According to HSE, diffusion of interstitial Na in diamond-cubic germanium (path: the lowest for long-range travel, charge +1) (remark: the same calculation in r2SCAN missed its lab check) has a lowest principal value of the saddle's elastic dipole less the ground state's orientation average (positive if it expands the crystal) of -3.8 eV, a middle principal value of the saddle's elastic dipole less the ground state's orientation average (positive if it expands the crystal) of 4.9 eV and a highest principal value of the saddle's elastic dipole less the ground state's orientation average (positive if it expands the crystal) of 4.9 eV.

At the ωB97M-V//ωB97X-D3(BJ) level, gaseous RuI(CO)4⁻ (anion of: tetracarbonyliodoruthenium) shows a ground-state spin multiplicity of 1.

At the B3LYP-D4/C-PCM level, the aqueous cleavage of the Si-F bond of Si(OH)3-F by water (helped by NH4⁺) (3 additional explicit H₂O, etchant at 1 mol L⁻¹, associative reaction path) (remark: this method missed its lab check) shows a Gibbs energy rise at 25 °C (between the two points that set ωB97M-V's barrier) of 70.2 kJ/mol.

At the rev-vdW-DF2 level, AlH* on Ni(111) shows a net Bader charge on the adsorbate of 1.11 e, a work function change on adsorption (one adsorbate per 0.85 nm²) of -0.11 eV and a highest harmonic wavenumber of the adsorbate of 1870 cm-1.